Calculated properties

| Formula | Case | Theory | Remark | Reactant adsorption energy before reaction (negative means binding) [eV] |
|---|---|---|---|---|
| α-quartz SiO2(0001) with 9.7 geminal silanols per nm² | etch step (*O)2SiF2 + HF(g) → (*O)SiF3 + *OH (HF breaking the Si-O back bond, with a neighbouring group of the surface as the proton's relay), 1.44 nm² cell | r2SCAN+rVV10 | not checked against measurements | -0.70 |